lanthanum nickel germanide (LaNi2Ge2) in Fmmm, #69 | LAK (remark: doubtful) | electronic density of states near the Fermi level (within about 0.4 eV) 0.696 states/eV per atom